Within DFT (PBEsol), Hf substituting for Sc (site 1 of 2) in YSc4AlN6 (C2/m) (1 in 16) is found to have a computed HOMO-LUMO gap of 0.000 eV.